Computed values

formula & space group & case & functional & remark & tin-119 hyperfine tensor eigenvalue with the smallest absolute value [MHz] & ¹¹⁹Sn HFC tensor principal value (second largest in magnitude) [MHz] & principal ¹¹⁹Sn hyperfine coupling constant of largest magnitude [MHz] \\
\hline
rutile SnO2 & P42/mnm & S on O's site, charge +1, spin 1/2, about C2v symmetry, nucleus: Sn with 5 O at 1.91 to 2.08 Å and 1 S at 2.36 Å, 2.36 Å from the atom with the most spin & HSE06 & this charge is never the stable one; the isotropic part lacks core polarization & 105 & 108 & 118 \\